Relaxed structures from a DFT study of As on Al's site at the Al core of the perfect 60° dislocation in AlAs (F-43m)

They can include metastable forms and reference structures, such as a clean host or a free molecule. Learned potentials proposed many of the starting structures, and made any amorphous part.

The defect in the dipole's cell (Al287As289, charge +2), relaxed in r2SCAN:
576
Lattice="18.933 -19.7561 -0.9002 22.6942 19.7561 0.4501 0 0 16.0645" pbc="T T T"
As 24.798 -0.443 -0.259
As 23.024 -3.708 -0.013
Al 18.332 -2.871 -0.027
Al 25.33 -2.868 -0.017
As 20.886 -6.99 0.149
Al 23.195 -6.171 0.121
As 16.087 -3.74 0.067
As 30.374 -3.434 0.141
As 20.661 -16.873 0.21
Al 23.035 -16.034 0.208
As 23.202 -13.566 0.231
Al 25.561 -12.77 0.245
As 25.62 -10.276 0.216
Al 20.943 -9.452 0.213
As 27.975 -6.915 0.179
Al 16.269 -6.188 0.217
Al 30.315 -6.01 0.239
Al 16.146 -16.049 0.267
As 16.291 -13.598 0.328
Al 18.596 -12.745 0.263
As 18.636 -10.287 0.264
Al 27.962 -9.441 0.254
As 11.139 -0.63 0.332
Al 14.073 -9.489 0.385
As 14.011 -7.061 0.391
Al 11.621 -3.016 0.418
Al 32.911 -2.817 0.417
As 11.782 -10.296 0.516
Al 9.457 -6.375 0.624
As 33.665 -0.423 0.618
As 40.469 -0.438 0.61
Al 36.043 0.425 0.627
As 7.138 -7.056 0.734
As 9.446 -3.987 0.752
As 36.529 2.849 0.783
Al 5.164 -2.841 0.886
Al 34.493 7.053 0.903
Al 8.22 0.337 1.044
Al 32.192 4.002 0.951
As 32.161 6.386 1.008
As 5.772 -0.432 1.07
Al 1.218 0.448 1.055
As 30.348 0.91 1.107
As 8.862 2.757 1.127
Al 29.841 10.288 1.115
As 29.885 3.279 1.195
As 11.332 6.015 1.238
Al 27.568 7.096 1.214
As 13.674 9.454 1.243
As 27.539 9.515 1.22
Al 11.36 3.474 1.264
As 25.323 6.191 1.315
Al 13.665 6.936 1.305
As 20.683 9.449 1.333
Al 16.022 10.272 1.31
Al 22.988 10.292 1.307
As 23.047 12.75 1.331
As 16.088 12.761 1.306
Al 18.449 13.563 1.348
Al 25.351 13.611 1.291
As 16.255 2.849 1.437
Al 25.457 3.748 1.373
As 18.414 6.155 1.374
Al 20.722 6.987 1.367
As 18.652 16.031 1.405
As 25.537 16.065 1.369
Al 21.031 16.882 1.414
As 23.22 2.861 1.476
Al 18.565 3.691 1.465
As 14.424 -0.516 1.555
Al 16.671 0.401 1.641
As 21.361 -0.437 1.726
As 28.311 -0.295 1.728
Al 23.623 0.427 1.718
As 19.518 -3.711 2.004
As 26.645 -3.603 2.035
Al 21.8 -2.875 1.965
As 24.418 -6.957 2.143
Al 19.706 -6.167 2.147
Al 14.92 -2.912 2.06
Al 29.006 -2.742 2.078
Al 19.55 -16.03 2.225
Al 22.055 -12.733 2.238
As 22.113 -10.263 2.222
Al 24.444 -9.443 2.214
As 17.423 -7.01 2.225
Al 26.747 -6.11 2.163
As 17.216 -16.905 2.264
As 19.725 -13.57 2.264
Al 15.186 -12.749 2.346
As 29.123 -10.326 2.276
Al 17.491 -9.462 2.275
As 31.482 -6.897 2.273
As 15.203 -10.31 2.377
Al 12.864 -6.269 2.414
Al 33.863 -6.148 2.408
As 12.742 -3.849 2.403
Al 10.631 -9.529 2.546
As 34.023 -3.661 2.457
Al 36.462 -2.88 2.516
Al 32.627 0.743 2.494
As 10.602 -7.126 2.607
Al 39.398 0.422 2.63
As 37.013 -0.453 2.654
Al 6.049 -6.213 2.766
Al 8.443 -3.1 2.801
Al 35.499 3.773 2.796
As 6.133 -3.779 2.871
As 33.176 3.063 2.92
As 35.578 6.199 2.887
As 2.31 -0.412 3.05
As 9.029 -0.728 3.091
Al 4.697 0.438 3.078
As 5.243 2.87 3.11
Al 7.675 3.624 3.135
Al 31.024 7.12 3.056
As 30.996 9.524 3.104
As 7.787 6.117 3.155
As 28.734 6.33 3.204
Al 10.159 6.903 3.226
Al 12.508 10.325 3.233
Al 26.406 10.325 3.241
As 12.668 2.738 3.302
Al 28.737 3.925 3.268
As 14.887 6.132 3.332
Al 24.17 7.013 3.33
As 17.195 9.446 3.325
As 24.125 9.463 3.309
Al 19.526 10.268 3.342
As 26.439 12.761 3.285
Al 21.924 13.578 3.348
As 26.579 2.929 3.411
Al 14.997 3.649 3.408
As 21.889 6.162 3.381
Al 17.219 6.969 3.371
As 19.595 12.736 3.352
As 22.133 16.037 3.41
Al 24.472 16.915 3.392
Al 13.141 0.281 3.466
As 19.771 2.861 3.496
Al 22.049 3.708 3.471
As 17.884 -0.438 3.694
As 24.875 -0.416 3.744
Al 20.155 0.416 3.696
Al 27.099 0.551 3.737
As 23.034 -3.695 4
Al 18.334 -2.871 3.991
Al 25.342 -2.852 4.01
Al 23.198 -6.162 4.136
As 16.091 -3.743 4.087
As 20.662 -16.873 4.222
Al 23.035 -16.034 4.216
As 23.202 -13.566 4.243
As 25.619 -10.279 4.229
Al 20.942 -9.45 4.227
As 20.889 -6.985 4.161
As 27.969 -6.919 4.193
Al 16.269 -6.189 4.234
As 30.342 -3.437 4.162
Al 16.12 -16.054 4.274
As 16.284 -13.601 4.338
Al 25.561 -12.773 4.254
Al 18.59 -12.746 4.276
As 18.635 -10.286 4.277
Al 27.96 -9.444 4.264
Al 30.304 -6.007 4.251
Al 14.072 -9.495 4.399
As 14.013 -7.068 4.401
Al 11.625 -3.017 4.43
Al 32.852 -2.76 4.435
As 11.126 -0.638 4.372
As 11.782 -10.306 4.529
Al 9.458 -6.375 4.642
As 40.481 -0.445 4.617
As 33.366 -0.308 4.588
Al 35.869 0.452 4.617
As 7.139 -7.056 4.751
As 9.45 -3.989 4.771
As 36.491 2.853 4.789
Al 5.163 -2.843 4.903
Al 34.489 7.04 4.921
Al 32.17 3.944 4.997
As 32.171 6.342 5.029
As 5.759 -0.431 5.099
Al 8.203 0.34 5.098
Al 1.222 0.448 5.056
Al 29.842 10.289 5.134
As 8.856 2.757 5.151
As 29.925 3.113 5.185
Al 27.571 7.102 5.227
As 27.539 9.519 5.235
Al 11.356 3.467 5.273
As 11.331 6.01 5.253
As 25.324 6.197 5.337
Al 13.663 6.933 5.318
As 13.673 9.452 5.259
Al 16.02 10.272 5.324
Al 22.989 10.29 5.325
As 23.046 12.749 5.349
As 16.089 12.76 5.319
Al 25.351 13.607 5.311
Al 25.442 3.756 5.424
As 18.414 6.153 5.391
Al 20.723 6.985 5.387
As 20.683 9.447 5.351
Al 18.45 13.561 5.362
As 18.654 16.026 5.416
As 25.536 16.062 5.388
Al 21.03 16.878 5.424
As 16.253 2.845 5.453
As 23.211 2.86 5.496
Al 18.565 3.688 5.483
As 14.411 -0.521 5.581
As 21.374 -0.437 5.732
Al 16.663 0.396 5.66
Al 23.639 0.426 5.716
As 28.267 -0.371 5.774
As 19.523 -3.71 6.019
Al 21.805 -2.876 5.981
As 26.621 -3.657 6.056
Al 14.923 -2.914 6.08
Al 28.963 -2.775 6.112
Al 19.541 -16.034 6.232
As 22.105 -10.271 6.236
Al 24.435 -9.456 6.227
As 17.427 -7.008 6.24
As 24.402 -6.977 6.158
Al 19.71 -6.167 6.162
Al 26.728 -6.14 6.181
Al 30.209 0.938 6.174
As 17.204 -16.905 6.268
As 19.72 -13.574 6.276
Al 22.049 -12.739 6.251
As 29.122 -10.324 6.289
Al 17.495 -9.459 6.291
As 31.481 -6.891 6.284
Al 15.195 -12.746 6.362
As 15.21 -10.31 6.39
Al 12.866 -6.285 6.425
Al 33.861 -6.132 6.411
As 12.748 -3.867 6.409
As 34.022 -3.642 6.44
Al 36.46 -2.87 6.519
Al 10.632 -9.538 6.56
As 10.603 -7.136 6.622
As 36.981 -0.437 6.596
Al 39.376 0.424 6.609
Al 6.048 -6.22 6.782
Al 8.442 -3.109 6.818
Al 32.645 0.703 6.778
Al 35.519 3.786 6.829
As 6.131 -3.784 6.888
As 35.592 6.21 6.908
As 33.229 3.062 6.962
As 9.029 -0.737 7.148
As 2.285 -0.41 7.063
Al 4.658 0.451 7.082
As 5.236 2.876 7.124
Al 7.668 3.636 7.147
Al 31.029 7.109 7.062
As 30.998 9.514 7.117
Al 28.765 3.937 7.192
As 7.784 6.125 7.17
As 28.733 6.337 7.216
Al 10.157 6.905 7.237
Al 12.508 10.33 7.246
As 12.662 2.737 7.323
As 14.885 6.13 7.347
As 17.193 9.445 7.34
As 24.126 9.463 7.329
Al 26.411 10.312 7.266
As 26.44 12.751 7.305
As 26.609 2.904 7.418
Al 14.998 3.648 7.423
As 21.894 6.159 7.4
Al 17.217 6.968 7.386
Al 24.174 7.015 7.352
Al 19.523 10.269 7.357
As 19.591 12.736 7.368
Al 21.919 13.577 7.364
As 22.124 16.037 7.425
Al 24.459 16.915 7.403
Al 13.161 0.293 7.507
As 19.773 2.859 7.515
Al 22.052 3.704 7.495
As 17.899 -0.438 7.704
Al 20.174 0.415 7.71
Al 27.031 0.486 7.73
As 24.813 -0.44 7.774
As 23.024 -3.71 8.018
Al 18.34 -2.872 8.008
Al 25.331 -2.873 8.024
As 16.095 -3.741 8.106
As 20.653 -16.872 8.235
Al 23.027 -16.032 8.231
As 25.618 -10.279 8.245
Al 20.941 -9.455 8.244
As 20.884 -6.992 8.179
As 27.972 -6.924 8.209
Al 16.273 -6.19 8.25
Al 23.193 -6.174 8.153
As 30.359 -3.433 8.178
Al 16.137 -16.052 8.295
As 23.198 -13.565 8.259
Al 25.557 -12.77 8.27
Al 18.594 -12.747 8.293
As 18.635 -10.289 8.294
Al 27.961 -9.446 8.28
Al 30.309 -6.004 8.267
As 16.291 -13.599 8.357
Al 14.077 -9.506 8.412
As 14.022 -7.082 8.409
Al 11.635 -3.075 8.441
As 11.148 -0.691 8.399
As 11.784 -10.307 8.546
Al 32.901 -2.78 8.456
As 40.451 -0.434 8.618
Al 35.998 0.429 8.65
Al 9.456 -6.396 8.658
As 33.635 -0.395 8.682
As 7.136 -7.07 8.767
As 9.446 -4.008 8.785
As 36.525 2.85 8.812
Al 5.144 -2.847 8.908
Al 34.49 7.04 8.936
Al 32.18 3.95 8.998
As 32.171 6.346 9.046
As 5.704 -0.424 9.103
Al 8.107 0.368 9.083
Al 1.201 0.452 9.071
Al 29.841 10.274 9.148
As 8.841 2.761 9.165
As 29.914 3.136 9.164
Al 11.347 3.476 9.284
As 11.327 6.015 9.268
Al 13.663 6.935 9.332
Al 27.587 7.066 9.257
As 13.672 9.454 9.272
As 27.543 9.491 9.259
Al 16.019 10.277 9.336
Al 22.985 10.291 9.341
As 16.084 12.767 9.327
Al 25.344 13.608 9.322
Al 25.469 3.741 9.425
As 18.413 6.154 9.406
As 25.33 6.184 9.355
Al 20.721 6.986 9.4
As 20.68 9.447 9.366
As 23.041 12.749 9.364
Al 18.445 13.568 9.374
As 18.646 16.037 9.426
As 25.521 16.063 9.399
Al 21.024 16.884 9.439
As 16.254 2.847 9.47
As 23.229 2.856 9.515
Al 18.567 3.69 9.498
As 14.432 -0.514 9.602
Al 16.688 0.4 9.671
As 21.374 -0.438 9.762
As 28.266 -0.38 9.769
Al 23.639 0.421 9.755
Al 30.281 0.879 9.91
As 19.524 -3.713 10.037
Al 21.805 -2.879 9.999
As 26.621 -3.663 10.071
Al 14.935 -2.915 10.101
Al 28.963 -2.779 10.116
Al 24.435 -9.458 10.245
As 24.402 -6.98 10.175
Al 19.71 -6.17 10.18
Al 26.728 -6.144 10.196
As 17.218 -16.903 10.292
Al 19.55 -16.032 10.255
As 19.723 -13.573 10.295
Al 22.051 -12.739 10.27
As 22.106 -10.272 10.254
As 29.121 -10.326 10.306
Al 17.495 -9.462 10.308
As 17.427 -7.011 10.258
As 31.48 -6.898 10.301
Al 15.196 -12.745 10.379
As 15.209 -10.308 10.412
Al 12.878 -6.323 10.438
Al 33.863 -6.152 10.434
As 12.772 -3.907 10.413
As 34.03 -3.67 10.475
Al 36.468 -2.88 10.544
Al 10.63 -9.55 10.576
As 10.604 -7.148 10.638
As 37.037 -0.454 10.654
Al 39.411 0.423 10.652
Al 32.667 0.691 10.685
Al 6.037 -6.229 10.793
Al 8.407 -3.145 10.815
Al 35.517 3.785 10.834
As 6.099 -3.792 10.897
As 35.594 6.208 10.922
As 33.228 3.053 10.968
As 8.87 -0.733 11.127
As 2.278 -0.407 11.077
Al 4.649 0.458 11.109
As 5.231 2.88 11.14
Al 31.03 7.1 11.079
As 30.994 9.506 11.135
Al 7.661 3.642 11.165
As 7.78 6.128 11.187
As 28.754 6.272 11.249
As 12.661 2.782 11.348
Al 28.802 3.851 11.25
Al 10.153 6.907 11.256
As 24.122 9.458 11.342
Al 12.507 10.326 11.263
Al 26.403 10.316 11.27
As 26.429 12.752 11.316
As 26.619 2.895 11.443
Al 15.013 3.665 11.443
As 14.887 6.142 11.364
As 21.889 6.16 11.413
Al 17.221 6.974 11.4
Al 24.171 7.009 11.362
As 17.193 9.45 11.353
Al 19.523 10.272 11.372
As 19.59 12.74 11.38
Al 21.919 13.581 11.379
As 22.124 16.041 11.438
Al 24.46 16.917 11.422
Al 13.232 0.383 11.52
As 19.773 2.86 11.528
Al 22.053 3.706 11.503
As 17.893 -0.44 11.723
Al 20.163 0.415 11.726
As 24.864 -0.434 11.804
Al 27.099 0.494 11.758
As 11.149 -0.822 11.911
As 23.028 -3.706 12.035
Al 18.343 -2.873 12.025
Al 25.338 -2.873 12.039
As 16.1 -3.747 12.122
As 20.886 -6.991 12.196
As 27.97 -6.928 12.226
Al 23.195 -6.172 12.169
As 30.348 -3.447 12.192
As 20.662 -16.871 12.256
Al 16.142 -16.05 12.313
Al 23.032 -16.032 12.255
As 23.2 -13.565 12.278
Al 25.559 -12.771 12.291
Al 18.596 -12.746 12.311
As 18.636 -10.288 12.311
As 25.618 -10.28 12.263
Al 20.943 -9.454 12.261
Al 27.96 -9.448 12.298
Al 16.273 -6.196 12.267
Al 30.306 -6.012 12.283
As 16.291 -13.598 12.375
Al 14.075 -9.502 12.436
As 14.017 -7.075 12.444
Al 11.609 -3.167 12.434
Al 32.877 -2.811 12.473
As 11.783 -10.309 12.565
As 33.576 -0.4 12.645
As 40.486 -0.442 12.648
Al 9.449 -6.408 12.668
Al 35.996 0.441 12.667
As 7.127 -7.069 12.779
As 9.407 -4.02 12.792
As 36.52 2.858 12.827
Al 5.152 -2.846 12.935
Al 32.189 3.94 13.003
Al 34.492 7.037 12.95
As 5.718 -0.42 13.121
Al 8.124 0.387 13.145
Al 1.222 0.451 13.099
As 32.173 6.337 13.064
As 8.847 2.776 13.179
Al 27.572 7.084 13.243
Al 29.835 10.278 13.158
As 29.967 3.043 13.263
Al 11.357 3.497 13.331
As 11.326 6.027 13.289
As 13.672 9.455 13.291
As 27.535 9.503 13.261
As 16.091 12.755 13.347
Al 25.346 13.61 13.34
Al 25.461 3.738 13.439
As 18.412 6.156 13.422
As 25.325 6.182 13.365
Al 13.666 6.939 13.354
Al 20.721 6.988 13.416
As 20.68 9.45 13.381
Al 16.022 10.27 13.355
Al 22.986 10.293 13.355
As 23.041 12.752 13.379
Al 18.45 13.56 13.394
As 18.659 16.026 13.445
As 25.525 16.066 13.418
As 16.257 2.849 13.487
As 23.22 2.858 13.525
Al 18.569 3.692 13.513
Al 21.034 16.88 13.459
As 14.408 -0.513 13.597
Al 16.669 0.4 13.681
As 21.364 -0.441 13.769
As 28.334 -0.38 13.828
Al 23.624 0.422 13.75
Al 21.803 -2.879 14.014
As 19.522 -3.713 14.055
As 26.624 -3.661 14.088
Al 14.92 -2.917 14.099
Al 28.97 -2.788 14.143
As 24.403 -6.978 14.192
Al 19.71 -6.17 14.197
Al 26.729 -6.143 14.211
As 17.219 -16.904 14.309
Al 19.552 -16.032 14.273
As 19.724 -13.573 14.312
Al 22.053 -12.739 14.288
As 22.107 -10.272 14.271
As 29.121 -10.321 14.326
Al 17.496 -9.462 14.325
Al 24.437 -9.456 14.262
As 17.427 -7.011 14.276
As 31.483 -6.896 14.318
Al 15.199 -12.744 14.397
As 15.209 -10.308 14.431
Al 33.868 -6.158 14.45
Al 12.865 -6.278 14.463
As 12.74 -3.851 14.454
As 34.042 -3.675 14.48
Al 30.241 0.921 14.458
Al 10.632 -9.534 14.591
Al 36.479 -2.884 14.557
As 10.602 -7.13 14.655
As 37.045 -0.457 14.658
Al 39.419 0.421 14.662
Al 32.876 0.689 14.701
Al 6.047 -6.217 14.812
Al 8.441 -3.107 14.845
As 6.13 -3.779 14.916
Al 35.542 3.789 14.862
As 35.592 6.211 14.942
As 33.23 3.071 14.993
As 9.052 -0.736 15.091
As 2.293 -0.407 15.104
Al 4.672 0.449 15.145
Al 31.023 7.124 15.079
As 30.995 9.527 15.146
As 5.239 2.877 15.161
Al 7.669 3.64 15.193
Al 28.762 3.953 15.2
As 7.784 6.128 15.207
As 28.728 6.351 15.248
Al 10.155 6.911 15.282
Al 12.508 10.327 15.282
Al 26.408 10.317 15.286
As 26.438 12.756 15.332
As 12.672 2.746 15.355
As 26.62 2.893 15.446
As 14.888 6.136 15.381
As 21.891 6.161 15.428
Al 17.22 6.971 15.419
Al 24.171 7.014 15.373
As 17.194 9.447 15.373
As 24.124 9.463 15.356
Al 19.524 10.27 15.39
As 19.592 12.738 15.402
Al 21.921 13.58 15.398
Al 24.464 16.918 15.444
Al 13.166 0.294 15.527
As 19.771 2.861 15.544
Al 15.002 3.655 15.458
Al 22.05 3.706 15.518
As 22.127 16.04 15.461
As 17.885 -0.437 15.736
Al 20.16 0.416 15.74
Al 27.016 0.463 15.731
